Calculated properties

Task: estimate the DFT (PBEsol) result for Na3In3SeS5 (P31m, No. 157) (at 1.5 GPa).
Answer: theoretical smallest valence-to-conduction band gap at the same k-point 1.944 eV

Q: What does r2SCAN meta-GGA give for barium aluminum niobate (Fm-3m, No. 225) ([111] axis strained by +2.4%, remaining dimensions unchanged) (remark: without LO-TO splitting)?
A: The highest-frequency Γ mode without LO–TO splitting is 736 cm-1.

Task: estimate the MACE-MPA-0 (machine-learned potential) result for Mg2Cu3P (R-3m, No. 166).
Answer: lowest optical-branch frequency at the BZ center (negative for an imaginary mode) 92.37 cm-1

Task: estimate the DFT (PBEsol) result for LiZnBO3 (P-1, No. 2) (remark: doubtful).
Answer: direction-averaged hole mass m_h (harmonic mean) 2.575 m_e

Task: estimate the DD-PBE0 result for Sc3In2YN6 (P2/m, No. 10).
Answer: theoretical smallest valence-to-conduction band gap at the same k-point 1.467 eV

Task: estimate the DFT-LDA result for SrPb5S6 (C2/m, No. 12) (remark: doubtful: it includes the strain energy of another functional's geometry).
Answer: heat of formation -0.88 eV per atom

Task: estimate the DFT (PBEsol) result for BaSrPb (F-43m, No. 216).
Answer: volume 45.8 Å³ per atom

Q: What does r2SCAN meta-GGA give for ruthenium monoboride (I41md, No. 109)?
A: The phonon-limited basal-plane resistivity at 300 K is 26.77 μΩ cm, the 300 K lattice-scattering resistivity along c is 34.41 μΩ cm, the λ is 0.578 and the electron mean free path at 300 K is 4.010 nm.